First-principles data

formula & space group & system & theory & remark & result \\
\hline
Ti-Cu-Sn compound Ti$_2$CuSn & P4/mmm & - & r2SCAN & - & lattice parameter along the a axis 3.972 angstrom; unit-cell parameter c 4.165 angstrom \\
Ti2WMn3 & P4/mmm & - & r2SCAN & - & electronic DOS in a window of about ±0.4 eV centered on the Fermi energy 0.525 states/eV per atom; spin polarization P close to the Fermi level -44.37 %; largest local magnetic moment (spin contribution) 1.447 μB \\
strontium vanadium cobalt phosphide SrVCoP$_2$ & I-4m2 & (100) surface plane, 5.7 Å thin film & PBEsol & - & surface formation energy 1.60 J/m2 \\
titanium niobium molybdenum selenide Ti$_2$NbMoSe$_8$ & P1 & point defect $\mathrm{Sb_{Se}}$ (site 1 of 4), 1-in-32 replacement & HSE06+D3(BJ) & - & electronic DOS in a window of about ±0.4 eV centered on the Fermi energy 0.364 states/eV per atom \\
Pt4CuSe8 & R-3m & neutral Pt interstitial, 26-atom cell, from the pure elements & BEEF-vdW & doubtful: it includes the strain energy of another functional's geometry & formation enthalpy 1.04 eV \\
Ag-Sn-Bi compound AgSn$_2$Bi & Cmcm & - & r²SCAN-L & - & electronic DOS in a window of about ±0.2 eV centered on the Fermi energy 0.461 states/eV per atom \\
Ru-Ga-Al compound RuGa$_2$Al$_6$ & P31m & neutral point defect $\mathrm{V_{Al}}$ (13-fold site), 27 atoms per supercell & PBEsol & - & electronic DOS in a window of about ±0.4 eV centered on the Fermi energy 0.336 states/eV per atom \\
titanium tantalum oxide TiTaO$_4$ & P2/c & (010) surface plane, 11.3 Å thin film & PBEsol & - & electronic DOS in a window of about ±0.2 eV centered on the Fermi energy 0.544 states/eV per atom; spin polarization P close to the Fermi level 89.36 %; largest local magnetic moment (spin contribution) 0.547 μB \\
scandium indium aluminum nitride Sc$_2$InAl$_2$N$_5$ & Imm2 & (010) surface plane, 4.4 Å thin film & r2SCAN & - & E$_{vac}$ − E$_{VBM}$ 4.22 eV \\
thortveitite-type indium pyrosilicate & - & - & DSH & - & theoretical width of the largest electronic gap close to E$_F$ 6.496 eV; theoretical energy of the lowest unoccupied state relative to the highest occupied state 6.496 eV \\
hafnium cobalt nickel silicide HfCoNiSi$_3$ & R3m & point defect $\mathrm{Al_{Ni}}$, 1-in-4 replacement & SevenNet-l3i5 (machine-learned potential) & - & ΔE$_{sub}$ 0.34 eV \\
La$_8$Ge$_5$Bi & I-4 & - & rev-vdW-DF2 & - & electronic DOS in a window of about ±0.4 eV centered on the Fermi energy 0.675 states/eV per atom \\